DFT results

Within DFT-LDA, a nanosheet of Bi<sub>2</sub>InSbS<sub>2</sub>Te<sub>4</sub> in Pm (3-layer) (remark: doubtful) is found to have an electron affinity χ of 4.65 eV. A nanosheet of BiSbTe<sub>3</sub> in R-3m (1 ML) was studied in r²SCAN+D4 (remark: doubtful), where its electron affinity χ equals 4.25 eV. O<sub>i</sub><sup>0</sup> in VNbC<sub>2</sub> in R-3m (28-atom simulation cell, with respect to the elemental phases) was studied in DFT (PBEsol), where its defect formation energy equals 2.11 eV. MnFe<sub>2</sub> (010) in Cmmm (d<sub>slab</sub> = 6.0 Å) was studied in DFT (PBE) (remark: doubtful), where its E<sub>surf</sub> equals 2.52 J m⁻². Experimentally, La (A3 (hexagonal), P63/mmc) has a work function of 3.3 eV (thermionic emission). face-centered cubic La (001) (d<sub>slab</sub> = 20.6 Å) was studied in DFT (PBEsol), where its electron work function equals 2.91 eV. Within r2SCAN meta-GGA, Ta<sub>V</sub> (next to 4 Si and 10 V) in V<sub>3</sub>Si in P4<sub>2</sub>/mmc (+1.5% equibiaxial strain parallel to (001), Ta doping level 4.17%) (remark: doubtful) is found to have a density of states N(E) averaged over approximately E<sub>F</sub> ± 0.4 eV of 1.073 states/eV per atom. Within DFT (PBE), TaTiSi<sub>2</sub> (100) in Cmmm (d<sub>slab</sub> = 10.5 Å) is found to have a theoretical E<sub>g</sub> of 0.00 eV. Au<sub>2</sub>MgZnPt<sub>8</sub> in Cm was studied in DFT (PBEsol), where its formation energy from the elements equals -0.23 eV/atom. Si<sub>2</sub>Se<sub>3</sub>S in P1 was studied in PBE+D3(BJ), where its formation energy from the elements equals -0.47 eV/atom. Within DFT (PBEsol), Nb<sub>Hf</sub> (site 3 of 3) in Hf<sub>5</sub>Al<sub>2</sub>C<sub>3</sub> in R-3m (Nb doping level: 6.67%) is found to have a lattice parameter a of 3.245 Å, a lattice parameter c of 50.54 Å, an average bond length at the dopant site (3 nearest neighbors) of 2.192 Å and a relative variation of the volume per atom of -0.910 %. Within DFT (PBEsol), F<sub>O</sub> in baddeleyite-type NbNO (1/8 substitution) is found to have a lattice parameter a of 4.955 Å, a cell length b of 5.029 Å, a lattice parameter c of 5.185 Å, an average bond length at the dopant site (3 nearest neighbors) of 2.173 Å and a relative variation of the volume per atom of 0.525 %. Sb substituting for Si (site 1 of 2) in MgZnSi2O6 in R3 (1 in 8) was studied in DFT-LDA, where its total spin magnetic moment of the cell equals 0.925 Bohr magnetons and its max. atomic spin moment m<sub>s</sub> equals 0.229 Bohr magnetons.